DFT results

With r²SCAN+rVV10, we obtain for monolayer GaInSSe₂ in the α-In₂Se₃ structure (bottom to top: Se-Ga-S-In-Se) (uniform polarization switching at frozen lattice from the bottom-fourfold, top-sixfold state, s is the path length over every atom, polar form with fourfold metal below) (remark: not checked against measurements) a height of the middle anion above the metals' mean at s = 0.32 Å of 0.28 angstrom, a height of the middle anion above the metals' mean at s = 0.64 Å of 0.25 angstrom, a height of the middle anion above the metals' mean at s = 0.97 Å of 0.21 angstrom, a height of the middle anion above the metals' mean at s = 1.29 Å of 0.16 angstrom, a height of the middle anion above the metals' mean at s = 1.62 Å of 0.09 angstrom and a height of the middle anion above the metals' mean at s = 1.95 Å of 0.00 angstrom.